| compound | space group | system | theory | remark | result | lab value |
|---|---|---|---|---|---|---|
| Co$_3$Si$_5$ | #12 | - | r2SCAN | - | V/N 11.9 Å^3/atom | - |
| PbFCl-type PrOCl | P4/nmm | - | HSE06 | 4f levels left out | calculated VBM–CBM gap 5.92 eV | - |
| SrCaZnGeS$_5$ | #61 | - | r2SCAN | - | V/N 22.6 Å^3/atom | - |
| Mg$_2$TaO$_4$ | #1 | - | r2SCAN | - | density ρ 6.18 g/cm³; energy relative to competing phases 83 meV per atom; cohesive energy E$_c$ 6.16 eV atom⁻¹ | - |
| V3O4 | I4132 | - | r2SCAN | - | V/N 10.3 Å^3/atom | - |
| CuPtSe$_2$ | #12 | - | r2SCAN+rVV10 | - | V/N 19.9 Å^3/atom | - |
| KNiO$_2$ | #12 | - | r2SCAN+U | - | bulk elastic modulus 41 GPa | - |
| As2Te3 | I213 | - | r2SCAN | - | density ρ 3.09 g/cm³; energy relative to competing phases 116 meV per atom; cohesive energy E$_c$ 2.39 eV atom⁻¹ | As2Te3 (C2/m): cohesive energy = 2.64 eV per atom (heats of formation); As2Te3 (monoclinic, C2/m): density = 6.25 g/cm³ |
| Sr$_4$ON$_2$ | #10 | - | r2SCAN | - | V/N 23.5 Å^3/atom | - |
| Zr$_9$CoPd$_9$Pb$_8$Bi | #157 | - | r2SCAN | the magnetic order is undecided | magnetic moment per atom 0.07 Bohr magnetons per atom | - |
| Cr2NiIr3 | P-62m | - | r2SCAN | - | bulk elastic modulus 254 GPa | - |
| Cu$_2$NiAlSe$_4$ | #82 | - | r2SCAN | - | modulus of elasticity in shear 26 GPa; elastic modulus 69 GPa | - |
| Sr$_3$Ti$_2$ReO$_9$ | #164 | transition: Néel | HSE06 fit to orders | - | Curie-Weiss temperature from HSE06 energy mapping -581 K | - |
| Ta$_3$P | #86 | - | r2SCAN | - | heat of formation -0.67 eV atom⁻¹ | - |
| Co$_2$Te$_3$ | #12 | - | r2SCAN+rVV10 | - | max. atomic moment 1.60 μ_B; magnetization 0.00 T; magnitude of the spin polarization at the Fermi level 0.00 %; magnetic energy difference ΔE = E$_{other}$ − E$_{FM}$ (lowest-energy other order) -19 meV per magnetic atom | - |
| Co$_5$Rh$_4$Be$_3$ | #123 | - | r2SCAN | - | bulk elastic modulus 219 GPa | - |